{"formula": "(110) C1 Nb1 surface", "sg": "No. 216", "case": "10.3 Å slab", "xc": "PBE", "surface energy [J/m2]": 1.94, "expt.": "C1 Nb1 (Fm-3m): mean surface energy = 2.35 J/m²"}